Simulation summary

compound, symmetry, case, theory, remark, result
non-crystalline HfO2 with 6.7 surface OH groups per square nanometer, -, "H2O adsorbed on a full inhibitor layer of chlorotrimethylsilane (bound by SiMe3Cl + H* → SiC3H9* + HCl; 2.5 per nm²), 1.19 nm² cell", transition-state theory on optB88-vdW//r²SCAN+rVV10, r2SCAN+rVV10 missed its lab check on layers' densities and losses; one patch of a glass that a learned potential made, Arrhenius activation energy of molecular desorption at 250 °C 0.84 eV; base-10 logarithm of the rate constant for desorption of the intact molecule in s⁻¹ at 150 °C 6.5; base-10 logarithm of the rate constant for desorption of the intact molecule in s⁻¹ at 250 °C 8.4; base-10 logarithm of the rate constant for desorption of the intact molecule in s⁻¹ at 350 °C 9.7; base-10 logarithm of the rate constant for desorption of the intact molecule in s⁻¹ at 450 °C 10.6
Ge–Si bond oxidation in Ge(OH)2F-SiH3 (SiGe model cluster) by aqueous HO2⁻, -, "3 further explicit waters, etchant at 1 mol/L, multistep oxidation", r²SCAN-D4/SMD//B3LYP-D4, this method missed its lab check, "reactant-complex free energy at 25 °C, referenced to the free reactants -15.5 kJ mol⁻¹; Gibbs free energy of the first intermediate (adduct) relative to the separated reactants at 25 °C -31.6 kJ mol⁻¹; Gibbs energy of the second transition state relative to the separated reactants (Si-O forms and Ge-O breaks, 25 °C) 3.3 kJ/mol; Gibbs energy of the second intermediate relative to the separated reactants (with the bond whole, 25 °C) -10.5 kJ/mol; Gibbs energy ΔG of the Ge–Si bond-breaking transition state TS3 at 25 °C referenced to infinitely separated reactants -8.3 kJ mol⁻¹; Gibbs energy of the third intermediate relative to the separated reactants (with the bond broken and nothing in its place, 25 °C) -70.7 kJ/mol"
NH3 overlayer on TiN(100) with both N and Ti exposed, -, 1.07 nm² cell, RPBE//rev-vdW-DF2, not checked against measurements, "mean energy of adsorption per adsorbed species at 0.9 nm⁻² (more negative = stronger binding, zero = unbound) -0.37 eV; mean energy of adsorption per adsorbed species at 3.7 nm⁻² (more negative = stronger binding, zero = unbound) -0.30 eV; mean energy of adsorption per adsorbed species at 5.6 nm⁻² (more negative = stronger binding, zero = unbound) -0.24 eV; mean energy of adsorption per adsorbed species at 7.5 nm⁻² (more negative = stronger binding, zero = unbound) -0.13 eV; mean energy of adsorption per adsorbed species at 11.2 nm⁻² (more negative = stronger binding, zero = unbound) 0.12 eV"
"amorphous MoO3 with 4.1 OH per nm² (a model of molybdenum's native oxide), carrying the product of O-H* + MoO2Cl2 → O-MoO2Cl* + HCl", -, "H2 adsorbed, 1.46 nm² cell, gas at 10 Pa", transition-state theory on optB88-vdW//r²SCAN+rVV10, not checked against measurements; one patch of a glass that a learned potential made; the precursor's own reaction is doubtful, "log10 of the equilibrium fractional coverage of the molecular (non-dissociated) precursor state at 250 °C, ignoring its reactions -6.6"
"polar orthorhombic (Pca21) ZrO2 with La on 6.25% of the cation sites and compensating vacancies on 1.56% of the O sites, with the dopants filling adjacent cation planes in turn, normal to the polar phase's b axis", -, "stress-free, Zr30La2O63 cell", r²SCAN+rVV10, -, Bader charge of La (average) 2.14 e; Bader charge of Zr (average) 2.68 e; Bader charge of O (average) -1.35 e
zinc-blende Si0.5Ge0.5, -, "silicon vacancy, an ordered alloy, charge -3, spin 1/2, about C2v symmetry, nucleus: Si with 4 Ge at 2.40 to 2.43 Å, 2.43 Å from the atom with the most spin, mean of 4 alike", r²SCAN on HSE06 geometries, -, N↑ − N↓ in the atom's Voronoi cell 0.019 electrons
single Mo adatom on Si(100)-(2×1):H (1 H per Si dimer atom), -, -, HSE06//r²SCAN+rVV10, "the same calculation in r2SCAN+rVV10 missed its lab check on barriers; the adatom is metastable, as it's lower once it enters or rearranges the surface; it may sink or react before it hops; it lies within the top layers, so is no ordinary adatom; it has partly or wholly broken a bond of the surface; assumes that the spin changes freely along the path", second-lowest directional hopping barrier for surface diffusion 1.117 eV
gaseous AlBr3(OMe2), -, name: tribromo(dimethyl ether)aluminium, ωB97X-D3(BJ), -, Hirshfeld charge on Al 0.34 e; minimum Hirshfeld charge on a single Br atom -0.23 e; maximum Br partial atomic charge (Hirshfeld) -0.21 e; Hirshfeld charge on the dimethyl ether ligand 0.31 e
amorphous 4:2:3 indium-gallium-zinc oxide, -, "O atom (bonded to 1 In and 2 Zn; to 2 In and 2 Zn without the defect; 2.51 Å from the defect) at an O vacancy holding one H (charge -1; as H on metal; the missing O was bonded to 1 In, 1 Ga and 1 Zn; nearest metals Zn at 1.8 Å, In at 1.8 Å, In at 2.8 Å, In at 2.9 Å and Ga at 3.1 Å)", DFT-r2SCAN, "not checked against measurements; a learned potential made the glass; metals trap two of the electrons, and in HSE06 such forms are almost never as stable as charge +1; without the cell's charged background, about 0.2 eV higher per unit of positive charge; with the core hole its sign may differ", initial-state contribution to the O 1s binding energy shift from the average over O atoms in the defect-free film -0.20 eV; initial-state O 1s core-level binding energy shift relative to the same atom in the defect-free structure -0.06 eV
"NH2/NH-terminated amorphous Si3N4 (4.3 NH2/nm², 4.3 NH/nm²)", -, "reaction [CH3O3S]* + Mo(CO)6 → [CH3O3S]Mo(CO)5* + CO at a full inhibitor layer of methanesulfonic acid (bound by MeSO3H + NH2* → CH3SO3* + NH3; 3.4 per nm²), less one molecule per cell,, 1.16 nm² cell, gas at 10 Pa", transition-state theory on HSE06-D3(BJ)//r²SCAN+rVV10, not checked against measurements; its edge-sharing tetrahedra may be unusually reactive; one patch of a glass that a learned potential made; the slab has a lower form; with estimated vibrations, "log10(r_net / s⁻¹) per site at 150 °C, competing reactions neglected -11.1; log10(r_net / s⁻¹) per site at 250 °C, competing reactions neglected -9.0; log10(r_net / s⁻¹) per site at 350 °C, competing reactions neglected -7.5"
gas-phase reaction [V(NMe2)4]2 → 2 V(NMe2)4, -, -, ωB97M(2)//PBE0-D3(BJ), not checked against measurements; a ground state's spin is unsure; the dimer is a loose pair, Δ_dissH(298 K) 19.1 kJ mol⁻¹
fluorinated bixbyite Y2O3(111) at a coverage of 9.3 F atoms nm⁻², -, surface Y atom (bonded to 4 O and 3 F; 1.3 Å below the surface's top heavy atom; one of 8 alike), r²SCAN+rVV10, one of several forms of this termination, distance from Y to its nearest bonded O neighbour 2.21 angstrom; largest bonded Y–O distance 2.30 angstrom; distance from Y to its nearest bonded F neighbour 2.34 angstrom; largest bonded Y–F distance 2.55 angstrom
the gas-phase dissociative electron attachment e⁻ + TaOF → TaO + F⁻, -, -, PBE0-D3(BJ)//ωB97X-D3(BJ), not checked against measurements, thermochemical onset at 0 K 2.72 eV
6-fold site of α-AlF3(01-12), -, "ligand transfer F* + Si(CH3)4 → CH3* + SiF(CH3)3, which hands CH3 to a top Al atom (originally bonded to 6 F), 1.92 nm² cell", HSE06-D3(BJ)//r²SCAN+rVV10, not checked against measurements, "binding energy of the reactant on the surface before reaction (negative if bound) -0.89 eV; ΔE_rxn (separated reactants → adsorbed products, before desorption) 0.33 eV; overall reaction energy for the lowest-energy surface structure found, separated reactants to separated products 0.44 eV"
SrPd4B, Pnma, "r2SCAN structure, axes b < a < c", HSE06 + Boltzmann transport with a constant mean free path, not checked against measurements, "transverse ordinary magnetoresistance Δρ/ρ0 (three-axis mean, B × mean free path = 100 T·nm) 3.5 %; transverse ordinary magnetoresistance Δρ/ρ0 (three-axis mean, B × mean free path = 1000 T·nm) 96 %; relative resistivity change from orbital motion in a longitudinal magnetic field, averaged over three axes at Bℓ = 100 T nm 1.9 %; relative resistivity change from orbital motion in a longitudinal magnetic field, averaged over three axes at Bℓ = 1000 T nm 40 %"
isolated system of one neutral argon atom and one neutral zirconium atom, -, "lowest electronic state found, spin-unrestricted", scalar-relativistic MP2, unlike r2SCAN's, number of spin-up minus spin-down electrons with the atoms 2.4 Å apart 2; number of spin-up minus spin-down electrons with the atoms 2.6 Å apart 2; number of spin-up minus spin-down electrons with the atoms 2.8 Å apart 2; number of spin-up minus spin-down electrons with the atoms 3 Å apart 2
GeF2(NH2) + F⁺ + 2e⁻ channel in the electron ionization of gas-phase GeF3(NH2), -, -, PBE0-D3(BJ)//ωB97X-D3(BJ), not checked against measurements, thermochemical onset at 0 K 22.59 eV
amorphous 2:1:1 indium-gallium-zinc oxide, -, "O atom (bonded to 3 In and 1 Zn; 3.27 Å from the defect) at an O vacancy holding one H (charge +1; as H on metal; the missing O was bonded to 2 In and 1 Ga; nearest metals In at 2.1 Å, In at 2.1 Å, Ga at 2.8 Å, Zn at 3.7 Å and Ga at 3.9 Å)", LAK on r²SCAN geometries, such values missed their lab check; a learned potential made the glass; includes a lasting rearrangement of the glass, ¹⁷O NMR quadrupolar coupling parameter C_Q 2.57 MHz
zircon-type hafnium silicate, -, "substitutional boron impurity at the silicon site neighboring a substitutional fluorine impurity at the oxygen site, charge 0, Cs symmetry", DFT-r2SCAN, -, mean B–O distance (defect B to 3 O neighbours) 1.395 angstrom; shortest F–Hf bond length at the defect 2.081 angstrom; net spin magnetic moment 0 μ_B
Sb(OEt)3 adsorbed on bare Cu(111), -, "coverage 0.67 per nm², intact", r²SCAN+rVV10, "this method missed its lab check; partly dissociated, with a bond stretched by over 18%", binding energy to the surface (negative if bound) -2.25 eV
CH2C(O)CHC(CH)O* + O* → CH2C(O)CHC(C)O* + OH* step on the (10-11) surface of Ru, -, -, rev-vdW-DF2, not checked against measurements, reaction energy for separately adsorbed reactants and products 0.18 eV
amorphous 10:1:1 indium-gallium-zinc oxide, -, "O atom (bonded to 2 In, 1 Ga and 1 Zn at 1.88 to 2.15 Å), defect-free, quenched sample 4", DFT-r2SCAN, such values missed their lab check; a learned potential made the glass, ¹⁷O NMR quadrupolar coupling parameter C_Q 2.40 MHz; asymmetry parameter of the nuclear quadrupole interaction 0.50
breakdown of CH3OH already adsorbed on molybdenum (321) into CH3* and OH*, -, -, harmonic transition-state theory on RPBE//rev-vdW-DF2, -, "log10 k_fwd (s⁻¹) at 200 °C 6.8; log10 k_fwd (s⁻¹) at 300 °C 8.1; log10 k_fwd (s⁻¹) at 400 °C 9.0; log10 kb (s⁻¹ per site, unit coverages) at 300 °C -12.6; log10 of the fraction of gas-phase collisions with the surface that lead to reaction at 300 °C -4.7"
Ga2O3 in the amorphous state, -, "O atom (bonded to 2 Ga; 3.90 Å from the defect) at an O vacancy holding one H (charge -1; as H on metal; the missing O was bonded to 3 Ga; nearest metals Ga at 1.7 Å, Ga at 1.8 Å, Ga at 2.5 Å, Ga at 3.0 Å and Ga at 3.7 Å)", DFT-r2SCAN, "not checked against measurements; a learned potential made the glass; metals trap two of the electrons, and in HSE06 such forms are almost never as stable as charge +1; without the cell's charged background, about 0.2 eV higher per unit of positive charge; with the core hole its sign may differ", initial-state contribution to the O 1s binding energy shift from the average over O atoms in the defect-free film -0.90 eV; initial-state O 1s core-level binding energy shift relative to the same atom in the defect-free structure 0.08 eV
amorphous 1:3:2 indium-gallium-zinc oxide, -, "O atom (neighbours Ga at 1.84 Å (which has 4 O), Ga at 1.88 Å (3 O), Zn at 2.00 Å (4 O); 2.92 Å from the defect) at an O vacancy (charge +1; the missing O was bonded to 2 Ga and 2 Zn; nearest metals Zn at 1.6 Å, Ga at 1.8 Å, Ga at 2.3 Å, Zn at 2.4 Å and Ga at 3.4 Å)", DFT-r2SCAN, a learned potential made the glass; this form is never the stable one in HSE06, Ns↑ − Ns↓ in the atom's PAW sphere 0.006 electrons; p-orbital spin population in the atom's PAW sphere 0.052 electrons
molybdenum oxytribromide (MoOBr3), P2_1/c, -, rev-vdW-DF2, not checked against measurements; open d shells are described poorly without a U, E_f (from solid Mo and O₂ gas and Br₂ gas) -1.2 eV/atom
α-cristobalite SiO2(101) slab terminated by 2.4 Me3SiO and 2.4 OH groups per nm² of surface, -, "Al atom (bonded to 3 C, and to O of the surface) of intact adsorbed AlMe3, coverage 0.61 per nm²", PBEsol ΔSCF on r²SCAN+rVV10 geometries, "its lab check passed, but had no case like this; one of several forms of this termination; its calibration, in a metal, may not carry over", "Al 2p3/2 binding energy (referenced to the vacuum level of the adsorbate-free surface, calibrated to one measured line) 77.13 eV"
niobium (Nb), Im-3m, "γ-line for a rigid shift of 1/2[1-11] on the (110) plane, under 3% compressive strain along the plane's normal, counting the work against that constant stress", RPBE on r²SCAN geometries, not checked against measurements, γus (normal relaxation only) 737 mJ/m²
Ni(CH2CHCH2)(CH2CHCH)* on Ni/Si-terminated NiSi(111), -, -, rev-vdW-DF2, -, q_Bader(ads) -1.80 e; change in work function due to adsorption of one adsorbate per 1.16 nm² -0.85 eV; wavenumber of the stiffest harmonic adsorbate mode 3125 1/cm
unsupported (100) nanosheet comprising 6 cationic layers of m-Hf0.5Zr0.5O2 (P21/c), -, "Hf and Zr in alternate planes, with 2 NH3 taken up on each face per 27 Å² cell", one-shot HSE06 on r²SCAN+rVV10 orbitals and geometries, not checked against measurements; sensitive to the arrangement of H; the k-mesh can miss a band edge, average ionization potential of the two surfaces 5.25 eV
"HfO2:Er (Pca2₁, 6.25% cation-site substitution, 1.56% of O sites vacant for charge balance)", -, "stress-free, one quasi-random Hf30Er2O63 cell, uniform polarization reversal with the polar and spacer layers swapping roles", DFT-PBEsol, not checked against measurements, "ΔE between final and initial polarization states, E_final − E_initial, with dopants kept on their original sites 15.7 meV per formula unit; Ps = ΔP/2 along the c axis 49.5 μC/cm2"
bare Al(111) slab, -, "C atom (bonded to 3 H and N; one of 2 alike) of intact adsorbed SiMe3(NMe2), coverage 0.91 per nm²", r²SCAN ΔSCF on r²SCAN+rVV10 geometries, not checked against measurements, "initial-state component of the C 1s chemical shift with respect to C with one N and 3 H neighbours in N,N-dimethyltrimethylsilylamine vapour, after addition of the pre-adsorption surface work function 1.53 eV"